First-principles data

With DFT-r2SCAN, we obtain for a Zn atom (bonded to 3 O; to 4 O without the defect; 1.84 Å from the defect) at an O vacancy with one H 2.5 Å away (charge -1; as H on metal; the missing O was bonded to 1 In and 3 Zn; the metals nearest to the vacant site are In at 1.6 Å, Zn at 1.8 Å, Zn at 1.8 Å, Zn at 2.1 Å and In at 3.4 Å) in a-InZnO (In:Zn = 1:2) (remark: such values missed their lab check; a learned potential made the glass; it may ionize in a larger cell; metals trap two of the electrons, and in HSE06 such forms are almost never as stable as charge +1) a ⁶⁷Zn quadrupole coupling constant (C_Q) of -13.7 MHz and a quadrupolar asymmetry of 0.47.
Calculations on a Zn atom (bonded to 4 O; 3.71 Å from the defect) at an O vacancy (charge +2; the missing O was bonded to 2 Ga and 1 Zn; nearest metals Ga at 3.0 Å, Zn at 3.0 Å, Ga at 3.0 Å, Ga at 3.0 Å and Ga at 3.7 Å) in amorphous Ga-Zn oxide (Ga:Zn = 1:1) with LAK on r2SCAN geometries (remark: such values missed their lab check; a learned potential made the glass; includes a lasting rearrangement of the glass) yield a ⁶⁷Zn quadrupole coupling constant (C_Q) of 17.7 MHz.
Calculations on a Zn atom (bonded to 4 O at 1.95 to 2.09 Å) (the higher in coupling of 2 such) in a-GaZnO (Ga:Zn = 1:5) (defect-free, quenched sample 6) with r2SCAN with semicore states (remark: such values missed their lab check; a learned potential made the glass) yield a ⁶⁷Zn quadrupole coupling constant (C_Q) of 42.4 MHz.
Calculations on a Zn atom (bonded to 5 O; 3.33 Å from the defect) at two interstitial H from a split H2 (charge 0; as one H on metal and a hydroxyl; the metals nearest to either H are Zn at 1.7 Å, Zn at 1.7 Å, Zn at 2.3 Å, Zn at 2.4 Å and Zn at 2.6 Å) in amorphous In-Zn oxide (In:Zn = 1:5) with DFT-r2SCAN (remark: such values missed their lab check; a learned potential made the glass) yield a ⁶⁷Zn quadrupole coupling constant (C_Q) of 25.8 MHz and a quadrupolar asymmetry of 0.41.
Calculations on a Zn atom (bonded to 4 O; 3.43 Å from the defect) at an O vacancy (charge 0; the missing O was bonded to 3 Ga; nearest metals Ga at 1.4 Å, Ga at 1.7 Å, Ga at 2.4 Å, Zn at 3.4 Å and Zn at 3.7 Å) in a-GaZnO (Ga:Zn = 1:2) with LAK on r2SCAN geometries (remark: such values missed their lab check; a learned potential made the glass; includes a lasting rearrangement of the glass) yield a ⁶⁷Zn quadrupole coupling constant (C_Q) of -17.5 MHz.
With DFT-r2SCAN, we obtain for a Zn atom (neighbours O at 1.94 and 1.95 Å; H at 1.75 Å; nearest metal Zn at 2.67 Å; 1.56 Å from the defect) at an O vacancy holding one H (charge -1; as H on metal; the missing O was bonded to 1 In and 2 Zn; nearest metals Zn at 1.6 Å, Zn at 1.8 Å, In at 1.8 Å, In at 2.8 Å and Zn at 2.8 Å) in a-InGaZnO (In:Ga:Zn = 1:1:4) (remark: such values missed their lab check; a learned potential made the glass; metals trap two of the electrons, and in HSE06 such forms are almost never as stable as charge +1) a ⁶⁷Zn quadrupole coupling constant (C_Q) of 24.3 MHz and a quadrupolar asymmetry of 0.43.